First-principles data

compound  method  ΔE vs. initial structure [eV]
Si: the Si(001) surface with 1 B, 2 Cl and 1 H added, structure a29cde  Ours   (PBEsol)  -0.91
HfO2: polar orthorhombic HfO2 with 1 N, 1 Ti and 1 H added, and 1 Hf and 2 O removed, in charge state +2, structure a2933d  r2SCAN meta-GGA  -0.59